Calculated properties

When a neutral missing Pt atom (v_Pt) in CaLaPt4 (F-43m, cubic) (24-atom cell, μi = μi(pure element)) is calculated with MS1 (remark: doubtful: it includes the strain energy of another functional's geometry), the E_form is 2.78 eV.